formula, case, theory, remark, thermodynamic charge transition level ε(+2/0) relative to the valence band maximum of monolayer WSe2 [eV]
"O vacancy near the interface between amorphous Al2O3 and monolayer WSe2, Al2O3 on top", "2.1 Å from interface 2 in a-Al2O3, coordinated by 3 Al", HISS, one site in one model; not converged with the cell's size; a lower structure may be missing; the same calculation in HSE06 missed its lab check, 0.29